DFT results

a-SiO2 (4.1 OH/nm²), band of the antisymmetric C-H stretch of CH2 bonded to C and Si (mixed with the antisymmetric C-H stretch of CH2 bonded to two C; one mode per cell) at the reacting site after the step O-H* + Si(nPr)Cl3 → O-Si(nPr)Cl2* + HCl, 1.5 nm² cell by rev-vdW-DF2 (remark: such values missed their lab check in r2SCAN+rVV10; one small patch, and a learned potential made the glass; the product may have lower forms) -> harmonic vibrational wavenumber ν̃ 2975 1/cm
bare Si(100), with buckled dimers (p(2×2)), band of the symmetric C-H stretch of CH3 bonded to Si (3 modes per cell) at the reacting site after the step SiMe3Cl → SiMe3* + Cl*, 1.2 nm² cell by r2SCAN+rVV10 (remark: the product may have lower forms) -> ω_harm (intensity-weighted mean) 3005 1/cm, band position with Morse anharmonic correction 2877 1/cm, harmonic frequency of the deuterated isotopologue (D replacing H) 2158 1/cm